With DFT-PBE, we obtain for ordered Cd0.5Hg0.5S0.5Te0.5 (space group P3m1, No. 156) a cell length a of 4.461 angstrom, a unit-cell parameter c of 7.297 angstrom, a crystal density of 6.241 g/cm^3, an average nearest-neighbor distance of 2.651 angstrom and a shortest interatomic distance of 2.554 angstrom.

With PW91, we obtain for a sheet of VSSe (space group P63mc) (3 layers) an average DOS within approximately ±0.2 eV of the Fermi level of 0.806 states/eV per atom.